First-principles data

| Crystal | Case | Functional | Result |
|---|---|---|---|
| clean Ru(0001) | reaction Ru(EtCp)2 → C14H17Ru* + H* (by C-H scission; Ru(EtCp)2 = bis(ethylcyclopentadienyl)ruthenium) at a full inhibitor layer of trimethylamine (bound by NMe3 → C3H8N* + ½ H2; 3.2 per nm²), less one molecule per cell,, 1.57 nm² cell | r2SCAN+rVV10 | C–H distance between the reacting atoms in the transition state 1.48 angstrom; H–Ru distance between the reacting atoms in the transition state 1.70 angstrom; C–Ru distance between the reacting atoms in the transition state 2.14 angstrom |
| clean W(110) | reaction Hf(NMe2)4 → C8H23HfN4* + H* (by C-H scission; Hf(NMe2)4 = tetrakis(dimethylamido)hafnium) at a full inhibitor layer of 2,2,6,6-tetramethyl-3,5-heptanedione (enol) (bound by Hthd → C11H19O2* + ½ H2; 1.3 per nm²), less one molecule per cell,, 1.48 nm² cell | r2SCAN+rVV10 | C–H distance between the reacting atoms in the transition state 1.49 angstrom; H–W distance between the reacting atoms in the transition state 1.82 angstrom; C–W distance between the reacting atoms in the transition state 2.42 angstrom |